DFT results

| compound | symmetry | system | theory | remark | result |
|---|---|---|---|---|---|
| SiH4 | No. 217 | (111) in-plane biaxial strain of -1.6% | rVV10 | doubtful: two programs disagree under rVV10 | atomic volume 12.3 A^3/atom |
| AgTiTe2 | Cm | - | GGA-PBEsol | - | formation enthalpy -0.40 eV/atom |